At the DFT-r2SCAN level, C on O's site next to interstitial H in HfZrO4 (Pc) (on the O site with 2 Hf + 2 Zr neighbours at a mean 2.19 Å, net spin 1 μB at charge 0 and 0 μB at charge -1, in a metastable form at charge 0) (remark: one charge is never the lowest (negative U); such values missed their lab check) shows an emission linewidth at 0 K for electron capture by the 0 charge state of 0.50 eV.

According to HISS, gallium-site lithium complexed with gallium-site aluminum in hexagonal GaN (total spin moment of 1 μB in the -1 charge state and 0 μB in the -2 charge state) (remark: such values missed their lab check) has an emission linewidth at 0 K for electron capture by the -1 charge state of 0.49 eV and a luminescence band width at 0 K for capture of a hole by the defect with charge -2 of 0.45 eV.

According to DFT-r2SCAN, gallium-site sodium in β-Ga₂O₃ (Ga sublattice position coordinated by 6 O atoms, mean separation 2.00 Å, total spin magnetization 1 μB (charge state -1), 0 μB (charge state -2)) (remark: such values missed their lab check) has an emission linewidth at 0 K for electron capture by the -1 charge state of 0.43 eV.

At the DFT-HSE06 level, carbon-site aluminum in 4H-SiC (P6₃mc) (k configuration on the C sublattice, M(q = +3) = 2 μ_B, M(q = +2) = 1 μ_B) (remark: the spin is unsure; the same atoms are lower as another defect; such values missed their lab check) shows an emission linewidth at 0 K for electron capture by the +3 charge state of 0.40 eV.

According to HISS, interstitial hydrogen complexed with aluminum-site boron in wurtzite AlN (P6₃mc) (total spin moment of 0 μB in the +1 charge state and 1 μB in the 0 charge state) (remark: one charge is never the lowest (negative U); such values missed their lab check) has an emission linewidth at 0 K for electron capture by the +1 charge state of 0.52 eV and a luminescence band width at 0 K for capture of a hole by the defect with charge 0 of 0.86 eV.

At the DFT-r2SCAN level, interstitial W in monoclinic HfO2 (P21/c) (net spin 0 μB at charge +2 and 1 μB at charge +1) (remark: the host also self-traps holes; such values missed their lab check) shows a luminescence band width at 0 K for capture of a hole by the defect with charge +1 of 0.39 eV.

At the HISS level, the vacancy complexed with substitutional sulfur in diamond-cubic Ge (total spin moment of 1 μB in the -1 charge state and 0 μB in the -2 charge state) (remark: such values missed their lab check) shows an emission linewidth at 0 K for electron capture by the -1 charge state of 0.11 eV and a luminescence band width at 0 K for capture of a hole by the defect with charge -2 of 0.06 eV.

According to DFT-HSE06, Sb on Si's site in Si2N2O (Cmc21) (net spin 1 μB at charge -2 and 0 μB at charge -3, in a metastable form at charge -3) (remark: one charge is never the lowest (negative U); the same atoms are lower as another defect; such values missed their lab check) has a luminescence band width at 0 K for capture of a hole by the defect with charge -3 of 0.57 eV.

At the DD-r2SCAN level, aluminum-site arsenic in sapphire (Al₂O₃) (total spin moment of 0 μB in the +2 charge state and 1 μB in the +1 charge state) (remark: one charge is never the lowest (negative U); such values missed their lab check) shows an emission linewidth at 0 K for electron capture by the +2 charge state of 1.00 eV and a luminescence band width at 0 K for capture of a hole by the defect with charge +1 of 0.90 eV.

According to HISS, N on O's site in monoclinic ZrO2 (P21/c) (on the O site with 3 Zr neighbours at a mean 2.09 Å, net spin 1 μB at charge 0 and 0 μB at charge -1, in a metastable form at charge -1) (remark: one charge is never the lowest (negative U); the host also self-traps holes; such values missed their lab check) has a luminescence band width at 0 K for capture of a hole by the defect with charge -1 of 0.60 eV.

At the DD-r2SCAN level, silicon-site technetium in beta-Si₃N₄ (P6₃/m) (total spin moment of 2 μB in the +1 charge state and 1 μB in the 0 charge state) (remark: such values missed their lab check) shows an emission linewidth at 0 K for electron capture by the +1 charge state of 0.52 eV and a luminescence band width at 0 K for capture of a hole by the defect with charge 0 of 0.52 eV.

At the DD-r2SCAN level, zinc-site germanium in sphalerite ZnSe (total spin moment of 1 μB in the +1 charge state and 0 μB in the 0 charge state) (remark: such values missed their lab check) shows an emission linewidth at 0 K for electron capture by the +1 charge state of 0.24 eV and a luminescence band width at 0 K for capture of a hole by the defect with charge 0 of 0.21 eV.

According to HISS, substitutional sulfur complexed with substitutional aluminum in Si-I (total spin moment of 0 μB in the +1 charge state and 1 μB in the 0 charge state) (remark: such values missed their lab check) has a luminescence band width at 0 K for capture of a hole by the defect with charge 0 of 0.17 eV.

According to DD-r2SCAN, a phosphorus-on-gallium antisite defect in zinc-blende GaP (total spin moment of 0 μB in the 0 charge state and 1 μB in the -1 charge state) (remark: such values missed their lab check) has a luminescence band width at 0 K for capture of a hole by the defect with charge -1 of 0.20 eV.

According to DD-r2SCAN, cadmium-site osmium in sphalerite-type CdTe (total spin moment of 1 μB in the +1 charge state and 2 μB in the 0 charge state) (remark: the spin is unsure; such values missed their lab check) has an emission linewidth at 0 K for electron capture by the +1 charge state of 0.09 eV and a luminescence band width at 0 K for capture of a hole by the defect with charge 0 of 0.10 eV.

According to HISS, oxygen-site nitrogen in A-La₂O₃ (total spin moment of 2 μB in the +3 charge state and 1 μB in the +2 charge state) (remark: one charge is never the lowest (negative U); such values missed their lab check) has an emission linewidth at 0 K for electron capture by the +3 charge state of 0.48 eV.